* trigonal dicalcium germanate (Ca2GeO4) in P-3m1, no. 164, temperature: 900: HSE06 hybrid DFT lattice thermal conductivity along c at 900 K by the Boltzmann equation in HSE06 2.39 W/(m K)